formula; system; theory; remark; total EI cross section (200 eV) [Å²]; total EI cross section (500 eV) [Å²]; total EI cross section (1000 eV) [Å²]
gaseous AsOF2; name: difluorooxoarsenic; binary-encounter-Bethe (BEB) theory on G0W0 levels//ωB97X-D3(BJ); not checked against measurements; 5.99; 3.84; 2.42
gaseous SiF(OH)3; name: fluorotrihydroxysilane; binary-encounter-Bethe (BEB) theory on G0W0 levels//ωB97X-D3(BJ); not checked against measurements; 8.06; 5.10; 3.19